Simulation summary

La3CrIn3Ge2 (space group P-62m, #189) | r2SCAN | nearest-neighbour bond length d(Cr–In) 2.92 angstrom | nearest-neighbour bond length d(In–Ge) 2.94 angstrom | nearest-neighbour bond length d(La–Cr) 3.11 angstrom
Ce5Y2O13 (space group R3m, #160) | r2SCAN | nearest-neighbour bond length d(Y–O) 2.11 angstrom | nearest-neighbour bond length d(Ce–O) 2.30 angstrom